Calculated properties

near-interface Si dangling bond (three N neighbours) with an extra Br, SiO$_{2}$ on Si$_{3}$N$_{4}$, 6.8 Å into the amorphous Si3N4 from interface 1; HISS (remark: one site in one model; a metastable level in HSE06; the glass itself may hold the carrier; a lower structure may be missing; the same calculation in HSE06 missed its lab check); transition level above valence band of amorphous Si3N4 (+1/0): 0.76 eV